DFT results

PBE+D3(BJ) gives Si2GeO6 in C222, No. 21 (-1% biaxial strain in the (001) plane) (remark: doubtful) a directionally averaged hole effective mass (harmonic mean) of 2.542 m_e.

PBEsol predicts that BAlAsSb in R3m, No. 160 has a directionally averaged hole effective mass (harmonic mean) of 0.214 m_e.

GLLB-SC predicts that gallia in P3121, No. 152 (remark: doubtful) has a directionally averaged hole effective mass (harmonic mean) of 2.167 m_e.

PBEsol gives CuInW2O8 in C2/c, No. 15 (+2.25% shear strain between [001] and [010]) a directionally averaged hole effective mass (harmonic mean) of 1.586 m_e, an E_strained − E_unstrained of 1.205 meV atom⁻¹ and a shear stress component of 1.477 GPa.

PBE predicts that Sr2PbHf3O9 in P4/mmm, No. 123 (+3.6% shear strain between [100] and [001]) (remark: doubtful) has a directionally averaged hole effective mass (harmonic mean) of 1.587 m_e.

LDA predicts that Sn5MgO6 in P4mm, No. 99 (+2.25% biaxial strain in the (001) plane) has a directionally averaged hole effective mass (harmonic mean) of 1.631 m_e, an E_strained − E_unstrained of 8.857 meV atom⁻¹ and a direction-averaged in-plane stress σip (positive for tension) of 3.697 GPa.

PBEsol gives a sheet of tungsten(IV) selenide (-0.5% biaxial strain in its plane) a directionally averaged hole effective mass (harmonic mean) of 0.447 m_e, an E_strained − E_unstrained of 0.782 meV atom⁻¹ and a mean in-plane 2D stress (positive = tensile) of -0.783 N/m.

LAK gives WMoSe2Te2 in P-6m2 (+2.25% uniaxial strain along [1-100]) (remark: doubtful) a directionally averaged hole effective mass (harmonic mean) of 1.004 m_e.

revTPSS predicts that MnSiCO in Cm, No. 8 (+1.5% biaxial strain in the (001) plane, other dimensions held) has a directionally averaged hole effective mass (harmonic mean) of 1.157 m_e and a max. atomic spin moment ms of 4.194 μ_B.

PBEsol predicts that rock-salt RbH in Fm-3m (+0.75% biaxial strain in the (001) plane) has a directionally averaged hole effective mass (harmonic mean) of 0.830 m_e, an E_strained − E_unstrained of 0.066 meV atom⁻¹ and a direction-averaged in-plane stress σip (positive for tension) of 0.237 GPa.

GLLB-SC gives ordered Ga0.4Al0.6Sb in Cm, No. 8 (-1.5% biaxial strain in the (001) plane) a directionally averaged hole effective mass (harmonic mean) of 0.146 m_e.

PBEsol predicts that λ-tantalum(V) oxide in Pbam, No. 55 (at 10 GPa) has a directionally averaged hole effective mass (harmonic mean) of 1.679 m_e.

PBE+D3(BJ) gives ordered SnS1.75Se0.25 in Cm, No. 8 (+1.5% biaxial strain in the (100) plane) a directionally averaged hole effective mass (harmonic mean) of 0.629 m_e, an E_strained − E_unstrained of 4.273 meV atom⁻¹ and a direction-averaged in-plane stress σip (positive for tension) of 1.985 GPa.

revTPSS gives calcium selenate in F-43m, No. 216 (remark: doubtful) a directionally averaged hole effective mass (harmonic mean) of 1.797 m_e.

PBEsol predicts that GeSi2N4 in P21/m, No. 11 (+2% biaxial strain in the (001) plane, other dimensions held) has a directionally averaged hole effective mass (harmonic mean) of 1.093 m_e.

LDA predicts that lithium scandium oxide in P-6m2, No. 187 has a directionally averaged hole effective mass (harmonic mean) of 0.756 m_e.

PBEsol gives beta-trisilicon tetranitride in P63/m, No. 176 (+1.5% biaxial strain in the (0001) plane) a directionally averaged hole effective mass (harmonic mean) of 1.097 m_e.

PBEsol predicts that Ruddlesden–Popper KLaTiO4 (-1.6% biaxial strain in the (001) plane) (remark: doubtful) has a directionally averaged hole effective mass (harmonic mean) of 3.821 m_e.

optB88-vdW gives Li2TiO3 in C2/c (-2.4% biaxial strain in the (001) plane) (remark: doubtful) a directionally averaged hole effective mass (harmonic mean) of 1.283 m_e.

r2SCAN predicts that ordered Sc0.625In0.375N in Pmm2, No. 25 has a directionally averaged hole effective mass (harmonic mean) of 0.661 m_e.

PBE predicts that Ca3AsPO8 in R3m (+3% uniaxial strain along [11-20]) has a directionally averaged hole effective mass (harmonic mean) of 2.708 m_e.

GLLB-SC predicts that ordered Sr0.5Ca0.5Te in P4/mmm, No. 123 has a directionally averaged hole effective mass (harmonic mean) of 0.409 m_e.

PBE gives strontium monoxide in P4/nmm, No. 129 (remark: doubtful) a directionally averaged hole effective mass (harmonic mean) of 1.473 m_e.

PBE gives GeSc2SeTe3 in Imm2, No. 44 a directionally averaged hole effective mass (harmonic mean) of 0.402 m_e.